Within optB88-vdW, TaW3S7Se [P3m1] (remark: doubtful: it includes the strain energy of another functional's geometry) is found to have a heat of formation of -1.02 eV per atom. Within PET-OMat-S (machine-learned potential), CdPbSeTe [P3m1] is found to have a heat of formation of -0.39 eV per atom. Within PBE+D3(BJ), ordered Hg0.5Zn0.5Se [P3m1] is found to have a heat of formation of -0.39 eV per atom. Within rSCAN, MgCdSSe [R3m] (remark: doubtful: it includes the strain energy of another functional's geometry) is found to have a heat of formation of -1.09 eV per atom. Mn2Ta2O7 [Fd-3m] (ferromagnetic order) was studied in PBEsol, where its heat of formation equals -2.36 eV per atom. cubic SrHfO3 [Pm-3m] was studied in r²SCAN, where its heat of formation equals -3.72 eV per atom. In experiments on SrHfO3 (monoclinic), the formation enthalpy is -1783.6 kJ/mol, or -3.6972 eV/atom (298 K). Within r²SCAN+rVV10, PdNiSi [P-62m] (remark: doubtful: it includes the strain energy of another functional's geometry) is found to have a heat of formation of -0.62 eV per atom. Pb2TiSnO6 [P4/mmm] was studied in PBE (remark: doubtful: it includes the strain energy of another functional's geometry), where its heat of formation equals -1.78 eV per atom. CsRbSnBrI5 [Imm2] was studied in PET-OMAD-S (machine-learned potential), where its heat of formation equals -1.10 eV per atom. Within WC, Zn6S5Se [P3m1] (remark: doubtful: it includes the strain energy of another functional's geometry) is found to have a heat of formation of -0.80 eV per atom. Within r²SCAN, Au2AgIn [Amm2] is found to have a heat of formation of -0.14 eV per atom. Within PBE, Sr2TiNbO6 [P4/mmm] is found to have a heat of formation of -3.03 eV per atom. Within r²SCAN, HfTa3O8 [Immm] (remark: doubtful: it includes the strain energy of another functional's geometry) is found to have a heat of formation of -3.05 eV per atom. BiGaO3 [R-3] was studied in SevenNet-0+D3(BJ) (machine-learned potential) (remark: doubtful: it relaxed to a cell whose proportions differ from the given one's by over 8%), where its heat of formation equals -1.56 eV per atom. zinc-blende Si0.5Ge0.5 was studied in r²SCAN+rVV10 (remark: doubtful: it includes the strain energy of another functional's geometry), where its heat of formation equals 0.02 eV per atom. Within SevenNet-l3i5 (machine-learned potential), Cu2RhCoAl4 [P4/mmm] is found to have a heat of formation of -0.56 eV per atom. Within PET-OMat-S (machine-learned potential), EuSi6 [Cmcm] is found to have a heat of formation of -0.10 eV per atom. Within PET-OMAD-S (machine-learned potential), In2Ga5N2Sb5 [Cm] (remark: doubtful: it relaxed to a cell whose proportions differ from the given one's by over 8%) is found to have a heat of formation of -0.02 eV per atom. Within PBE+rVV10L, Ag6CTe [P-6m2] (remark: doubtful: it includes the strain energy of another functional's geometry) is found to have a heat of formation of 0.69 eV per atom. ordered MnSe0.25Te0.75 [P-6m2] was studied in PBEsol (remark: not the ground state), where its heat of formation equals -0.02 eV per atom. Co2AgAl [Fm-3m] was studied in PBE, where its heat of formation equals 0.10 eV per atom. Within PBEsol+D3(BJ), Ag2CuSn [P2_1/m] (remark: doubtful: it includes the strain energy of another functional's geometry) is found to have a heat of formation of 0.03 eV per atom. Within optB88-vdW, Re2S3Se [P-6m2] is found to have a heat of formation of -0.39 eV per atom. Within PBE+D3(BJ), ordered Sb2S1.5Te1.5 [C2/m] is found to have a heat of formation of -0.18 eV per atom.